Simulation summary

* nitrogen substituting for oxygen in amorphous InGaZnO4 with a low density of 5.24 g/cm³, averaged over sites: DD-PBE0 (remark: a learned potential made the glass; not checked against measurements, and a related check on crystals missed; a single hole may be bound too weakly) correlation energy U including structural relaxation 0.60 eV